Simulation summary

Ba3SrNi2P2O12 in P-4m2 by DFT (PBEsol) → density of states within about 0.4 eV of the Fermi level 0.472 states/eV per atom, spin polarisation near the Fermi level -59.42 %, largest spin moment on one atom 1.704 μB
PuPd₂Si₂ in I4/mmm, +2.4% equibiaxial strain in (110) by HSE06 hybrid DFT → density of states within about 0.4 eV of the Fermi level 0.432 states/eV per atom
LaYRh2In4 in C2/m by optB88-vdW → density of states within about 0.4 eV of the Fermi level 0.517 states/eV per atom
MgCu2O3 in Pmmn, +3% shear strain between [100] and [001] by AM05 → density of states within about 0.4 eV of the Fermi level 0.372 states/eV per atom, energy relative to the unstrained cell 1.563 meV/atom, shear stress 1.662 GPa
ScCrB₄ in Cmmm by vdW-DF-cx → density of states within about 0.4 eV of the Fermi level 0.241 states/eV per atom
ScHf₂Fe₉ in R3̄m, +4.5% equibiaxial strain in (0001) by r2SCAN meta-GGA → density of states within about 0.4 eV of the Fermi level 0.535 states/eV per atom, spin polarisation near the Fermi level -28.69 %, largest spin moment on one atom 2.559 μB
MnIr4CuGa2 in P4/mmm by r2SCAN meta-GGA → density of states within about 0.4 eV of the Fermi level 0.596 states/eV per atom, largest spin moment on one atom 3.652 μB
Ba3Cr2O8 in R-3m, +0.75% biaxial strain in the (10-10) plane by DFT-LDA → density of states within about 0.4 eV of the Fermi level 0.405 states/eV per atom, spin polarisation near the Fermi level 92.25 %, largest spin moment on one atom 0.838 μB, energy relative to the unstrained cell 0.815 meV/atom, mean in-plane stress, positive in tension 1.150 GPa